r²SCAN predicts that intermetallic Y2NbCo2 (Immm) has a stiffness matrix element C11 of 119 GPa, a stiffness matrix element C12 of 103 GPa, a stiffness matrix element C13 of 62.1 GPa, a stiffness matrix element C22 of 148 GPa, a stiffness matrix element C23 of 46.1 GPa and a stiffness matrix element C33 of 147 GPa.
r²SCAN+rVV10 shifted to the HSE06 gap gives C16H12N4S2 (P-1) a refractive index at 589 nm in a direction 31° from the a axis of 1.70, an index of refraction at 23° to the b-axis for a wavelength of 589 nm of 2.28 and a principal index of refraction at λ = 589 nm with vibration direction 32° from c of 2.45.
r²SCAN gives the barium rhenium hydride Ba2ReH7 (Fmm2) a ΔHf of -0.51 eV/atom.
r²SCAN gives BiCr4Se8 (R-3m) a modulus of the Se atomic spin moment with SO coupling of 0.17 Bohr magnetons and a total spin magnetic moment with spin-orbit coupling of 11.11 μB per formula unit.
r²SCAN gives intermetallic Ir2TaGa (I4/mmm) an Ir–Ga nearest-neighbor distance of 2.73 angstrom and an Ir–Ta nearest-neighbor distance of 2.73 angstrom.
r²SCAN gives intermetallic Ca3Y3Pt4 (Amm2) a hyperbolic bandwidth of 0.00 eV and an average imaginary part of the interband relative permittivity (800–2500 nm) of 38.
r²SCAN shifted to the HSE06 gap gives the bismuth magnesium manganese oxide BiMgMnO6 (P-1) a refractive index at 589 nm for light polarized nearly perpendicular to the ab plane of 2.38, a refractive index at 589 nm in a direction 25° from the a axis of 2.26 and an index of refraction at 26° to the b-axis for a wavelength of 589 nm of 2.71.
r²SCAN gives the holmium rhodium carbide HoRh3C (Pm-3m) an average volume per atom of 14.2 Å^3/atom.
r²SCAN gives intermetallic NiPdSn (P2_1/m) a hyperbolic bandwidth of 0.00 eV and an average imaginary part of the interband relative permittivity (800–2500 nm) of 40.
r²SCAN predicts that intermetallic CaMgAg (Cmcm) has a hyperbolic bandwidth of 0.00 eV and an average imaginary part of the interband relative permittivity (800–2500 nm) of 34.
r²SCAN+rVV10 gives Fr6Te2Se (Immm) an average volume per atom of 57.4 Å^3/atom.
r²SCAN predicts that the silver telluride Ag7Te (Fm-3m) has a calculated bandgap energy of 0.00 eV.
HSE06 gives K2S5 (P212121) a calculated minimum direct band gap of 2.75 eV and a calculated SOC-corrected band gap of 2.67 eV.
r²SCAN gives the lithium cerium silver sulfide Li3Ce2AgS6 (C2/m) an electron density-of-states effective mass of 35 m0, an effective DOS Nc (T = 300 K) of 5.1e+21 per cm³, a splitting between the lowest and second-lowest conduction bands of 0.00 eV, a hole eff. mass of 0.86 m0, a mdh* of 2.3 m0 and an effective density of states for holes at T = 300 K of 8.9e+19 per cm³.
r²SCAN+rVV10 gives the lead telluride PbTe3 (I4/mmm) a centre of gravity of the occupied Te 5p states with respect to the Fermi energy of -3.02 eV.
r²SCAN gives RbMnScS3 (Cmcm) an effective hole mass parallel to b of 3.1 m0, a hole mass parallel to the c-axis of 3.6 m0 and a mh* (∥ a) of 7.4 m0.
r²SCAN+rVV10 predicts that SnRbSeS2 (P-1) has an avg. Bader vol. (Rb) of 28.6 Å^3, an avg. Bader vol. (Sn) of 17.0 Å^3, an avg. Bader vol. (Se) of 33.0 Å^3 and an avg. Bader vol. (S) of 32.9 Å^3.
r²SCAN gives intermetallic ZrCuAuAl (P6_3mc) a main component Vzz of the EFG tensor at Zr of -3.67 ×10²¹ V/m², a Zr quadrupolar asymmetry parameter ηQ of 0.00, a magnitude of CQ(Zr) of 15.6 MHz, a frequency of the uppermost Zr NQR line of 4.69 MHz, a main component Vzz of the EFG tensor at Cu of 0.67 ×10²¹ V/m² and a Cu quadrupolar asymmetry parameter ηQ of 0.00.
r²SCAN+rVV10 gives Cs6TeI2Br2 (C2/m) a distance to the convex hull of 97 meV atom⁻¹, an energy of cohesion of 2.84 eV/atom, a D_calc of 3.45 g/cc and an E_form (SOC) of -1.644 eV/atom.
r²SCAN gives Nb4SnC2Te (P-6m2) an avg. Bader vol. (Nb) of 13.6 Å^3, an avg. Bader vol. (Sn) of 25.5 Å^3, an avg. Bader vol. (C) of 12.1 Å^3 and an avg. Bader vol. (Te) of 25.5 Å^3.
r²SCAN gives intermetallic BaCaSn3 (Cmce) a main component Vzz of the EFG tensor at Ca of 1.22 ×10²¹ V/m², a Ca quadrupolar asymmetry parameter ηQ of 0.69, a magnitude of CQ(Ca) of 1.20 MHz and a frequency of the uppermost Ca NQR line of 0.245 MHz.
r²SCAN gives MgIn2Al (I-4m2) a resistivity × MFP, worst axis of 8.28 ×10⁻¹⁶ Ω m².
r²SCAN gives the lanthanum magnesium palladium arsenide La2MgPd4As3 (P-4m2) an optical dielectric constant (real part, 633 nm) of 2.7 and an absorptive part ε2 of the complex permittivity for 633 nm light of 14.
r²SCAN gives the lead magnesium osmium oxide PbMgOsO6 (P312) a ΔHf of -1.49 eV/atom.